Computed values

Q: What does r²SCAN+rVV10 give for an Al atom (in C2H6Al; bonded to 2 C, and to 2 S of the surface) of the adsorbed product of the step S-H* + AlMe3 → S-AlMe2* + CH4 on Ge(100)-(2×1) slab with one SH at the same end of every dimer in a row and one H at the opposite end (adsorbed at a surface density of 0.78 × 10¹⁴ per cm²) (remark: the product may have lower forms)?
A: The bond length Al-C is 1.95 Å, the shortest bond length Al-S (to the surface) is 2.28 Å, the longest bond length Al-S (to the surface) is 2.50 Å and the height above the adsorbate-free surface's top heavy atom is 1.1 Å.